GAM predicts that the CoPt3Ni3 (11-20) surface (R3m) (4.0 Å film) has a calculated Eg of 0.00 eV.